DFT results

SnO2(110) with a La2SiO5(100) overlayer, fit 2 by r2SCAN+rVV10 with HSE06 band edges -> valence band offset ΔE_v (positive if lower in the substrate) 0.680 eV, conduction band offset ΔE_c (positive if lower in the substrate) 4.07 eV
Mg(0001)/1L arsenene by r2SCAN+rVV10 with HSE06 band edges (remark: this method failed a lab check: a barrier's change between two contacts, against spectra) -> E_c − E_F at the interface 0.559 eV, E_F − E_v at the interface 1.55 eV